Computed values

Q: What does r2SCAN+rVV10 give for a surface Cu atom (bonded to 9 Cu, and to O of the adsorbate; 0.1 Å above the adsorbate-free surface's top heavy atom; one of 6 alike) beside reacted O3 (split into O2 (on Cu) and O (on Cu)) on pristine copper (111) substrate (surface coverage 1.14 nm⁻²) (remark: other products may be lower)?
A: The shortest bond length Cu-Cu is 2.47 Å, the longest bond length Cu-Cu is 2.60 Å and the bond length Cu-O (to the adsorbate) is 1.96 Å.